We ran HSE06 on monoclinic InScGaY2N5 [Cm, #8] and found that its calculated bandgap is 2.56 eV. When trigonal HgGeS [P3m1, #156] (biaxially strained by +2.4% in the (0001) plane) is calculated with LDA (remark: doubtful: it relaxed to a cell whose proportions differ from the given one's by over 8%), the calculated bandgap is 0.00 eV. When monoclinic Tl2ThSnS4 [P2/m, #10] is calculated with HSE06, the calculated bandgap is 1.43 eV. When tetragonal Li2MgCdP2 [P-4m2, #115] is calculated with revPBE0, the calculated bandgap is 2.83 eV. We ran HSE06 on tetragonal Au4ZrS4 [I-42m, #121] and found that its calculated bandgap is 0.73 eV. When Al4Se3S2 [C2/m] (on the lattice of In4Se3S2) is calculated with r2SCAN, the calculated bandgap is 0.00 eV. When α-Ga2O3 is calculated with MS1, the calculated bandgap is 3.14 eV. Experimentally, Ga2O3 (R-3c) has a band gap of 5.1 eV (α, corundum). We ran r2SCAN+D3(BJ) on hexagonal SrPdO3 [P63mc, #186] and found that its calculated bandgap is 1.86 eV. We ran PBEsol+D3(BJ) on tetragonal ZnTlInSnP4 [I-4, #82] and found that its calculated bandgap is 0.42 eV. When monoclinic NaTlCdSe2 [C2/m, #12] (in the unit cell of NaTlCdTe2) is calculated with TPSSh, the calculated bandgap is 1.62 eV. We ran HSE06 on orthorhombic SiGe [Imm2, #44] and found that its calculated bandgap is 0.55 eV. Experiment gives Si0.5Ge0.5 (alloy, amorphous) an optical gap of 1.43 eV (film, hydrogenated a-Si,Ge:H, about 50 at.% Ge, magnetron sputtered, Tauc plot). We ran r2SCAN on monoclinic In4AlBi3Sb2 [C2, #5] and found that its calculated bandgap is 0.00 eV.